At the HSE06 level, the complex formed by a Li-on-Al substitution and a Ca-on-Al substitution in AlN (aluminum nitride) (charge -2, spin 1/2, about Cs symmetry, nucleus: Li with 4 N at 1.98 to 2.07 Å, part of the defect, 2.07 Å from the atom with the most spin) shows a principal ⁷Li hyperfine value (smallest in size) of 1.71 MHz, a principal ⁷Li hyperfine value (middle in size) of -6.08 MHz and a principal ⁷Li hyperfine value (largest in size) of -6.13 MHz.
At the HSE06 level, the complex formed by a Li-on-Ga substitution and an Al-on-Ga substitution in monoclinic gallium oxide (charge 0, spin 1, on the Ga site with 4 O at a mean 1.84 Å and the Ga site with 6 O at a mean 2.00 Å, about C1 symmetry, nucleus: Li with 4 O at 1.84 to 1.98 Å, part of the defect, 1.96 Å from the atom with the most spin) shows a principal ⁷Li hyperfine value (smallest in size) of -1.05 MHz, a principal ⁷Li hyperfine value (middle in size) of -2.76 MHz and a principal ⁷Li hyperfine value (largest in size) of -5.38 MHz.